1. ZrPCl (space group Pmmn): vdW-DF3-opt2 theoretical band gap of the free-standing monolayer 0.36 eV
2. CeNi4In (space group F-43m): r²SCAN volume per atom 14.5 Å³ per atom
3. TiV2RuP4 (space group P2_12_12): r²SCAN maximum local magnetic moment 1.20 Bohr magnetons, spontaneous magnetization 0.00 T, Fermi-level spin polarization magnitude 0.0 %, energetic preference for ferromagnetism over the lowest-lying alternative ordering -58.3 meV per magnetic atom
4. Fe2NiBe4Si2 (space group I4/mmm): r²SCAN ΔHf -0.20 eV atom⁻¹
5. Y2MnO4(AsO4) (space group I-4m2): r²SCAN+U ΔHf -2.62 eV atom⁻¹
6. Ti3Ni7B2 (space group R-3m): r²SCAN maximum local magnetic moment 0.74 Bohr magnetons, spontaneous magnetization 0.32 T, Fermi-level spin polarization magnitude 46 %, energetic preference for ferromagnetism over the lowest-lying alternative ordering 39 meV per magnetic atom
7. TlAl3Te5 (space group P2_1): r²SCAN volume per atom 34.8 Å³ per atom
8. CsTiI3 (space group P6_3/mmc): r²SCAN+rVV10 volume per atom 38.9 Å³ per atom
9. NaMo2O4 (space group Pm): PBEsol volume per atom 11.9 Å³ per atom
10. SnAs2Te4 (space group R-3m): r²SCAN+rVV10 ΔHf -0.06 eV atom⁻¹
11. CsCaAs (space group P4/nmm): PBE net spin moment 0.00 Bohr magnetons per atom
12. Ti3AsTe2 (space group R-3m): r²SCAN+rVV10 volume per atom 20.3 Å³ per atom
13. TiOF (space group Pmmn): PBE ΔHf -3.02 eV atom⁻¹
14. RbTl4F5 (space group I-4): PBE0 theoretical smallest direct gap 4.34 eV, density ρ 5.93 g/cc, energy relative to the most stable decomposition products 63 meV per atom
15. K2Ti2Bi2O (space group I4/mmm), double counting: fixed, kelvin: 600: PBEsol+DMFT at 600 K with a fixed double counting, paramagnetic band gap of the paramagnetic state from DMFT 0.0 eV, m*/m_DFT from DMFT 1.6, DMFT electronic specific heat coefficient per formula unit 17.7 mJ/(mol K²), maximum single-axis long-lived local moment of the paramagnetic phase from DMFT 0.4 Bohr magnetons, maximum instantaneous local moment along a single axis (DMFT) 1.58 Bohr magnetons
16. Pd3Pb2S2 (space group C222): r²SCAN density ρ 9.05 g/cc, cohesive energy (E_coh) 3.87 eV atom⁻¹, density of states at the Fermi level 0.286 per eV per atom; vs lab value: Pd3Pb2S2 (laflammeite, monoclinic): density = 9.41 g/cm³ (natural mineral, calculated from X-ray cell)
17. Se2S (space group C2): r²SCAN+rVV10 net spin moment 0.00 Bohr magnetons per atom
18. Cs2CrCl6 (space group I4/mmm): r²SCAN+U+rVV10 density ρ 3.43 g/cc, energy relative to the most stable decomposition products 56 meV per atom
19. InBr (space group P4mm): r²SCAN ΔHf -0.71 eV atom⁻¹; vs lab value: InBr (Cmcm): formation enthalpy = -175.3 kJ/mol (298.15 K)
20. ScHBrCl (space group P6_3mc): DD-RSH-CAM with spin-orbit coupling theoretical excess of the smallest direct bandgap over the fundamental bandgap at the DD-RSH-CAM level 0.13 eV
21. Eu(N3)F (space group Cmcm): r²SCAN net spin moment 1.40 Bohr magnetons per atom
22. NiMo2O6 (space group C2/m): r²SCAN+U maximum local magnetic moment 1.64 Bohr magnetons, spontaneous magnetization 0.00 T, energetic preference for ferromagnetism over the lowest-lying alternative ordering -70 meV per magnetic atom
23. Ba4XeF14 (space group I4/m): HSE06 theoretical bandgap 4.16 eV
24. LiMnTiO4 (space group C2/m): r²SCAN+U maximum local magnetic moment 4.15 Bohr magnetons, spontaneous magnetization 0.00 T, energetic preference for ferromagnetism over the lowest-lying alternative ordering -22 meV per magnetic atom